PBEsol+D3(BJ) run on aluminum gallium germanide (AlGa2Ge) (P4/mmm) (remark: doubtful) finished: mean Fermi velocity = 11.81 10⁵ m/s
GGA-PBEsol run on intermetallic MgCu2Zn (P4/mmm) (remark: doubtful) finished: mean Fermi velocity = 11.65 10⁵ m/s
GGA-PBEsol run on titanium sulfide (TiS) (P63/mmc) finished: mean Fermi velocity = 2.758 10⁵ m/s
WC run on intermetallic PtAg3 (Pm-3m), P = 2 GPa finished: mean Fermi velocity = 8.250 10⁵ m/s
r²SCAN run on intermetallic W3V (P4/mmm) finished: mean Fermi velocity = 7.176 10⁵ m/s, shear modulus (Hill average) = 129.2 GPa, Young's modulus (Hill average) = 337.6 GPa, elastic constant C11 = 453.0 GPa, elastic constant C12 = 226.1 GPa, elastic constant C13 = 192.8 GPa
TM run on intermetallic MgAg2Zn (P4/mmm) (remark: doubtful) finished: mean Fermi velocity = 12.55 10⁵ m/s
rSCAN run on zirconium sulfide (ZrS) (P4/nmm), biaxial ε_∥ = +1.6%, (110) plane (remark: doubtful) finished: mean Fermi velocity = 4.675 10⁵ m/s
DFT-LDA run on intermetallic Zn3Al (P-6m2) (remark: doubtful) finished: mean Fermi velocity = 9.427 10⁵ m/s
WC+SOC run on Y2PdAg (P4/mmm) (remark: doubtful) finished: mean Fermi velocity = 4.671 10⁵ m/s
BEEF-vdW run on chromium sulfide (CrS) (P63/mmc) (remark: not the ground state; doubtful) finished: mean Fermi velocity = 3.291 10⁵ m/s
HISS run on Zr3Mg (Pmmm), on the lattice of Zr3Zn (remark: doubtful) finished: mean Fermi velocity = 3.404 10⁵ m/s
GGA-PBEsol run on intermetallic InYSn2 (P4/mmm) (remark: doubtful) finished: mean Fermi velocity = 7.456 10⁵ m/s